Simulation summary

compound	space group	theory	G [GPa]	Young's modulus E [GPa]	Poisson's ratio (μ)	crystal density [g/cm³]	bulk modulus −V(∂P/∂V) [GPa]	universal anisotropy index (5G_V/GR + KV/KR − 6)
K₃Mg₂₀In₁₄	#221	r²SCAN	26.7	65.8	0.23	3.98	41.0	0.00